Q: What does DFT (r2SCAN) give for tetragonal TaMn2Ni9 (space group P4/mmm)?
A: The C11 is 291 GPa, the C12 is 161 GPa, the C13 is 159 GPa, the C33 is 281 GPa, the C44 is 141 GPa and the C66 is 140 GPa.